{"compound": "TiSiC2", "space_group": "#115", "method": "TPSSh", "computed band gap E_g [eV]": 1.2}
{"compound": "Cs2CaMgAs2", "space_group": "#115", "method": "r2SCAN0", "computed smallest direct gap [eV]": 2.890}
{"compound": "InAl2N3", "space_group": "#44", "system": "(010) in-plane biaxial strain of +1%", "method": "r2SCAN", "longest In bond length in the first coordination shell [Å]": 2.179, "strain perpendicular to the (010) plane [%]": -0.527}
{"compound": "PtAuAl4", "space_group": "P4/mmm", "method": "HSE06", "remark": "doubtful: the k-mesh, or the interpolation on it, may be too coarse", "maximum phonon frequency at Γ (simulation cell) [cm-1]": 335.5}
{"compound": "Nb10SnPb", "space_group": "#12", "system": "uniaxial strain ε = -1.5% along [100]", "method": "HSEsol", "atomic volume [Å³ per atom]": 18}
{"compound": "PbGeSeTe", "space_group": "#160", "system": "lattice parameters set to PbSnSeTe values", "method": "MVS", "computed smallest direct gap [eV]": 1.067}
{"compound": "MgZn2AsClI2", "space_group": "Pm", "method": "r2SCAN", "enthalpy of formation [eV per atom]": -0.9}
{"compound": "Lu3ScC2Cl4", "space_group": "#6", "method": "HSE06+D3(BJ)", "computed band gap E_g [eV]": 1.6}
{"compound": "Sc2ZnGeO6", "space_group": "#146", "method": "HSE06+BSE", "n(589 nm) with excitonic effects": 2.128}
{"compound": "Fe2Zn2OS3", "space_group": "#21", "method": "PET-OMat-S (machine-learned potential)", "Debye temperature derived from elastic moduli [K]": 234.8}
{"compound": "VTaC2", "space_group": "#99", "method": "PET-OMAD-S (machine-learned potential)", "enthalpy of formation [eV per atom]": -0.6}
{"compound": "Ti2PdAg", "space_group": "#225", "system": "lattice parameters set to Sc2PdAg values", "method": "HSEsol", "electronic DOS in a window of about ±0.2 eV centered on the Fermi energy [states/eV per atom]": 0.471, "spin polarisation near the Fermi level [%]": -18.54, "largest local spin magnetic moment μ_spin [μ_B]": 1.211}
{"compound": "BaSiSe3", "space_group": "#12", "method": "LDA", "computed smallest direct gap [eV]": 1.925}
{"compound": "MgH4O2BrCl", "space_group": "#8", "method": "MACE-MPA-0 (machine-learned potential)", "remark": "doubtful", "atomic volume [Å³ per atom]": 15}
{"compound": "CrSnO2", "space_group": "#194", "method": "BLYP", "net magnetic moment μ [μB/atom]": 0.7}
{"compound": "Fr2LuInI6", "space_group": "Fm-3m", "method": "r2SCAN", "average high-frequency dielectric constant": 3.913, "mean long-wavelength refractive index": 1.978, "optical anisotropy Δn (n_e − n_o)": 0.000}
{"compound": "ordered BiSe0.5S0.5", "space_group": "#160", "method": "LDA", "lowest zone-center optical phonon frequency (negative if imaginary) [cm-1]": 32.06}
{"compound": "Br3F", "space_group": "#36", "system": "at 2 GPa", "method": "r2SCAN+D3(BJ)", "remark": "without LO-TO splitting", "highest Γ-point phonon frequency [cm-1]": 421}
{"compound": "PtAgCu2", "space_group": "#99", "method": "PBEsol", "atomic volume [Å³ per atom]": 14}
{"compound": "IrAgCuAl", "space_group": "F-43m", "system": "on the lattice of IrPdCuAl", "method": "HISS", "lowest zone-center optical phonon frequency (negative if imaginary) [cm-1]": 157.0}
{"compound": "lithium aluminum ditelluride", "space_group": "#164", "method": "AM05", "reciprocal of the direction-averaged inverse hole effective mass [m_0]": 0.337}
{"compound": "Ti7NbC4", "space_group": "R3m", "method": "r2SCAN", "remark": "doubtful", "resistivity ρ at 300 K [uOhm cm]": 71}
{"compound": "2H-YCuO2", "system": "at 2.5 GPa", "method": "HSE06", "computed smallest direct gap [eV]": 4.227}
{"compound": "CaMg2SeS2", "space_group": "#71", "method": "LDA", "reciprocal of the direction-averaged inverse hole effective mass [m_0]": 0.450}
{"compound": "ordered Hg0.25Zn0.75Se0.25Te0.25S0.5", "space_group": "#25", "method": "HSE06", "atomic volume [Å³ per atom]": 24}
{"compound": "rutile-type zirconium(IV) oxide", "system": "at 8 GPa", "method": "mTASK", "computed band gap E_g [eV]": 5.3, "expt.": "ZrO2 (monoclinic, P21/c) at ambient pressure: band gap = 5.83 eV (direct)"}
{"compound": "Pb2Sn2S3Te", "space_group": "Cm", "method": "r2SCAN", "average electron effective mass [m_0]": 0.15}
{"compound": "Ca2HgSSe2", "space_group": "#36", "method": "PET-MAD-S 1.6 (machine-learned potential)", "remark": "without LO-TO splitting", "highest Γ-point phonon frequency [cm-1]": 281}
{"compound": "Mg2InN", "space_group": "#166", "method": "r2SCAN+SOC", "atomic volume [Å³ per atom]": 17}
{"compound": "ordered Cd0.625Hg0.375S", "space_group": "#156", "method": "r2SCAN+D3(BJ)-ATM+SOC", "average electron effective mass [m_0]": 0.10}
{"compound": "CaAgAsO4", "space_group": "#63", "method": "r2SCAN", "remark": "doubtful", "mean κ_lat (T = 300 K) [W/(m·K)]": 3.022, "Tr(κ_L)/3 at room temperature with zero isotopic mass variance [W/(m·K)]": 3.030}
{"compound": "Hf2Ti2N3", "space_group": "#44", "method": "r2SCAN", "computed band gap E_g [eV]": 0.0}